With PBEsol, we obtain for PbHg<sub>2</sub>ZnTe<sub>2</sub>S<sub>2</sub> (Pmm2, no. 25) a formation energy of -0.20 eV per atom.

Calculations on the silver gold zinc chloride AgAuZnCl<sub>4</sub> (I-4, no. 82) with r2SCAN+D4 yield a formation energy of -0.76 eV per atom.